Simulation summary

hexagonal gallium nitride, Cd substitutional on Ga paired with a Zn substitutional on Ga, charge 0, spin 1, about C1 symmetry, nucleus: Cd with 4 N at 2.12 to 2.23 Å, part of the defect, 2.17 Å from the atom with the most spin by PBEsol on HSE06 geometries (remark: the isotropic part lacks core polarization) => Fermi contact coupling constant of ¹¹¹Cd 121 MHz, anisotropic ¹¹¹Cd hyperfine coupling constant b (A∥ = a + 2b) 12.4 MHz
zinc-blende gallium phosphide [F-43m], Cd substitutional on Ga paired with a Zn substitutional on Ga, charge -1, spin 1/2, about Cs symmetry, nucleus: Cd with 4 P at 2.48 to 2.55 Å, part of the defect, 2.55 Å from the atom with the most spin by HSE06 (remark: the isotropic part lacks core polarization) => Fermi contact coupling constant of ¹¹¹Cd 148 MHz, anisotropic ¹¹¹Cd hyperfine coupling constant b (A∥ = a + 2b) -34.5 MHz